- near-interfacial V_O defect with one S atom added, a-SiO2 on a-InGaZnO4, in the amorphous SiO2, 0.3 Å away from interface 1: r²SCAN (remark: one site in one model; a metastable level in HSE06; includes a wider rearrangement of the stack; its depth differs with its charge; the same calculation in HSE06 missed its lab check) E_t − E_v (+2/+1), a-InGaZnO4 1.04 eV